Calculated properties

HSE06 gives HfZrMo4O16 in Pm (remark: doubtful: it includes the strain energy of another functional's geometry) a mixing energy relative to ZrMo2O8 and HfMo2O8 in the Pmn21 structure of 0.158 meV atom⁻¹.